First-principles data

Crystal; System; Functional; Remark; C_Q (e²qQ/h) of ¹⁷O [MHz]; Quadrupolar asymmetry parameter η_Q
a-InGaZnO4; "O atom (bonded to 3 Ga and 1 Zn; 3.44 Å from the defect) at interstitial H (charge -1; as H on metal; nearest metals Zn at 1.6 Å, Zn at 1.7 Å, In at 3.2 Å, In at 3.2 Å and Ga at 3.3 Å)"; DFT-r2SCAN; "such values missed their lab check; a learned potential made the glass; usually not the lowest form at this charge; the sign means little, as η is near 1"; -4.28; 0.90